First-principles data

1. rhombohedral LaAlO₃ (R3̄c), Sr(La)-Sr(La) pair, defect charge of 0: r2SCAN (remark: such values missed their lab check, which had only other elements) initial-state Al 2p core-level binding energy shift relative to the pristine crystal for an atom 2.8 Å from the defect center 0.21 eV
2. α-Al₂O₃, C(O) center, defect charge of +4: r2SCAN (remark: such values missed their lab check, which had only other elements; metastable, as the same atoms form a lower defect) initial-state Al 2p core-level binding energy shift relative to the pristine crystal for an atom 2.0 Å from the defect center 2.13 eV, initial-state Al 2p core-level binding energy shift relative to the pristine crystal for an atom 2.1 Å from the defect center 2.16 eV, initial-state Al 2p core-level binding energy shift relative to the pristine crystal for an atom 2.2 Å from the defect center 1.69 eV, initial-state Al 2p core-level binding energy shift relative to the pristine crystal for an atom 2.8 Å from the defect center 1.60 eV, initial-state Al 2p core-level binding energy shift relative to the pristine crystal for an atom 3.1 Å from the defect center 1.75 eV